Simulation summary

Calculations on Ag3Zn4Ga2 (space group P3m1, trigonal) with r2SCAN yield an interband ε2 (0.5 eV) of 137, an interband ε2 (0.75 eV) of 107, an interband ε2 (1 eV) of 60, an interband ε2 (1.25 eV) of 39, an interband ε2 (1.5 eV) of 33 and an interband ε2 (2 eV) of 22. Calculations on RuIrPd2 (space group R3m, rhombohedral) with r2SCAN yield an interband ε2 (3 eV) of 19 and an interband ε2 (5 eV) of 5.6.